Simulation summary

1. MgPtAs (F-43m), neutral Mg vacancy, 48-atom cell, from the pure elements: r²SCAN (remark: doubtful) formation energy E_f 1.25 eV
2. Sr3Mg3Ga8 (C2/m), neutral point defect V(Sr) (site 1 of 2), supercell size: 28 atoms, reference: pure elements: GGA-PBEsol formation energy E_f 2.82 eV
3. Sn7Ge9 (P1), neutral point defect Ge(Sn) (site 4 of 7), Sn-rich case, periodic cell with 32 atoms: optPBE-vdW (remark: doubtful: it includes the strain energy of another functional's geometry) formation energy E_f -0.37 eV
4. SnSi4C (Imm2), neutral point defect Si(C), supercell size: 30 atoms, reference: pure elements: PET-MAD-S 1.6 (machine-learned potential) formation energy E_f -1.31 eV
5. MgNbPd6 (P4/mmm), neutral point defect Mg(Nb), supercell size: 32 atoms, reference: pure elements: r²SCAN formation energy E_f 0.36 eV
6. NiCuAl2 (Cm), neutral Ni-on-Al antisite (next to 9 Al and 3 Ni), 36-atom cell, from the pure elements: HSE (remark: doubtful: it includes the strain energy of another functional's geometry) formation energy E_f -0.26 eV
7. YB2C2 (P4/mbm), neutral point defect V(B), supercell size: 40 atoms, reference: pure elements: r²SCAN formation energy E_f 2.63 eV
8. NaAg3HfS4 (P-43m), neutral Ag vacancy, 36-atom cell, from the pure elements: PET-OMat-S+D3(BJ) (machine-learned potential) formation energy E_f 0.81 eV
9. Al4P3As (Amm2), neutral point defect P(Al) (site 1 of 5), supercell size: 32 atoms, reference: pure elements: GGA-PBEsol formation energy E_f 2.84 eV
10. Sc2Ir3Sn2 (R3m), neutral point defect Sn(Ir) (site 2 of 3), supercell size: 28 atoms, reference: pure elements: LDA (remark: doubtful: it includes the strain energy of another functional's geometry) formation energy E_f 2.10 eV
11. Ti6PtNiSi8 (Pm), neutral Pt-on-Si antisite (site 4 of 8), 32-atom cell, from the pure elements: OFR2 (remark: doubtful: it includes the strain energy of another functional's geometry) formation energy E_f -0.73 eV
12. CrPd14Ga (P4/mmm), neutral Pd vacancy (site 2 of 5), 32-atom cell, from the pure elements: GGA-PBEsol formation energy E_f 1.55 eV
13. Ti4N3 (I4/mmm), neutral point defect V(N) (site 1 of 2), Ti-rich case, periodic cell with 35 atoms: HSE (remark: doubtful: it includes the strain energy of another functional's geometry) formation energy E_f 0.21 eV
14. Mo2CrPtN (P4/mmm), neutral Mo vacancy, 30-atom cell, from the pure elements: SevenNet-0 (machine-learned potential) formation energy E_f 1.32 eV
15. Lu4Ru7Ge6 (Im-3m), neutral point defect V(Lu), supercell size: 34 atoms, reference: pure elements: PET-MAD-S 1.6 (machine-learned potential) formation energy E_f 4.82 eV
16. Ti3AgCu4 (Pmm2), neutral Cu-on-Ag antisite, 32-atom cell, from the pure elements: AM05 (remark: doubtful: it includes the strain energy of another functional's geometry) formation energy E_f -0.16 eV